Calculated properties

formula, space group, theory, result
LaAu2Al3, P6/mmm, r²SCAN, d_NN(Au–Al) 2.69 Å; d_NN(La–Au) 3.26 Å
CeCo2P2, I4/mmm, r²SCAN, interband part of Im ε(ω) at a photon energy of 0.5 eV 23; interband part of Im ε(ω) at a photon energy of 0.75 eV 32; interband part of Im ε(ω) at a photon energy of 1 eV 40; interband part of Im ε(ω) at a photon energy of 1.25 eV 36; interband part of Im ε(ω) at a photon energy of 1.5 eV 28; interband part of Im ε(ω) at a photon energy of 2 eV 26
tetragonal Ba3SnS5, No. 140, r2SCAN+rVV10, density-of-states mass of conduction electrons 0.79 m0; CB effective density of states at 300 K 1.7e+19 cm⁻³; energy difference between the first and second conduction bands 0.09 eV; m_h 0.95 m0; m_dh* 0.95 m0; effective density of states in the valence band at 300 K 2.3e+19 cm⁻³
Ta(O2)F5, Imm2, HSE06, theoretical energy band gap 4.86 eV